Be-doped InAlP2 (P-4m2, 6.25% of Al sites substituted, 6.8×10²⁰ cm⁻³), atomically ordered alloy, neutral dopants on a regular lattice, r2SCAN cell of the dopant-free crystal, SOC off / LAK on r2SCAN geometries (remark: the same calculation in HSE06 missed its lab check) / calculated ΔEg (undoped host, same hole density, jellium background): 0.024 eV / optical effective mass m*_opt of the dopant-free host with as many holes and a uniform neutralizing background: 0.705 m₀ / unscreened plasma energy of the pristine host with as many holes and a uniform compensating background charge: 1.15 eV
β-Si3N4(0001) with 6.0 NH2 and 6.0 NH per nm², band of the symmetric N-C stretch of CH3 bonded to N (one mode per cell) at the reacting site after the step N-Hf(NH2)(NMe2)2* + NH3 → N-Hf(NH2)2(NMe2)* + HNMe2 (earlier: Hf(NMe2)4 binds at N-H and loses NMe2 as HNMe2, then NH3 replaces the grafted group's NMe2 with NH2, releasing HNMe2), 1.5 nm² cell / rev-vdW-DF2 (remark: not checked against measurements; the product may have lower forms) / infrared band strength per cell for out-of-plane polarisation: 0.1 km/mol
(001)Si/HfO2 structure, O atom (bonded to 3 Hf at 2.04 to 2.07 Å; 2.6 Å from the defect's centre; 3.6 Å into the amorphous HfO2 from the interface) at an O vacancy (charge 0; 5.3 Å into the amorphous HfO2 from the interface) in a stack / PBEsol ΔSCF on HSE06 geometries (remark: atoms' shifts narrowly missed their lab check; one small model of the interface) / O 1s core-level shift with respect to the mean binding energy in the interior of a-HfO2 without the defect: -0.24 eV / initial-state (IS) core-level shift ΔEIS of O 1s, with the mean binding energy inside the defect-free amorphous HfO2 taken as zero: -0.20 eV / core-hole screening part of the oxygen 1s XPS peak shift from the mean position inside the defect-free amorphous HfO2 layer: -0.04 eV
MgZnSe2 (P-4m2), interstitial iron atom (Fe_i), alloy with ordered site occupancies / r2SCAN+rVV10 (remark: a lower state may be missing) / unpaired-electron count n_unp at a net charge of +3: 5 / unpaired-electron count n_unp at a net charge of +2: 4 / unpaired-electron count n_unp at a net charge of +1: 3 / unpaired-electron count n_unp at a net charge of 0: 2 / local magnetic moment on the Fe atom in charge state +3, within its PAW sphere: 3.62 μB / local magnetic moment on the Fe atom in charge state +2, within its PAW sphere: 3.34 μB